DFT results

3R-MoS2, Zn substituting for Mo (ZnMo) / DD-RSH-CAM / distance from the Zn atom to its nearest neighbour, S (charge -3): 2.46 Å / displacement of the Zn atom from the lattice site (charge -3): 0.02 Å
1T-HfS2, Zn substituting for Hf (ZnHf) / r²SCAN+rVV10 / distance from the Zn atom to its nearest neighbour, S (charge 0): 2.28 Å / displacement of the Zn atom from the lattice site (charge 0): 0.96 Å / distance from the Zn atom to its nearest neighbour, S (charge -2): 2.54 Å / displacement of the Zn atom from the lattice site (charge -2): 0.03 Å